Simulation summary

At the r2SCAN+U level, Bi1 I1 Ni1 O6 in P312 shows an energy of formation of -0.9 eV per atom.
According to r2SCAN+U, harmonic, Ni2FePdO6 in R3 has a lowest optical phonon at Γ (negative if imaginary) by r2SCAN+U of 185 cm⁻¹, a highest phonon at Γ without the LO shift by r2SCAN+U of 589 cm⁻¹, a lowest phonon among the waves that double the cell (negative if imaginary) by r2SCAN+U of 112 cm⁻¹, a most imaginary phonon (negative, or 0 if there is none) by r2SCAN+U of 0 cm⁻¹, a top of the phonon spectrum by r2SCAN+U of 604 cm⁻¹ and a mean phonon frequency by r2SCAN+U of 361 cm⁻¹.